Simulation summary

Within r²SCAN+rVV10 with HSE06 band edges, a Br atom occupying a Se lattice site in LaSe2 [P2_1/c, No. 14] (site 4e at 0.13 0.74 0.13) (remark: further charges may be stable) is found to have a (1+/0) donor level above the valence band of 0.67 eV and a (1+/0) donor level below the conduction band of 0.01 eV.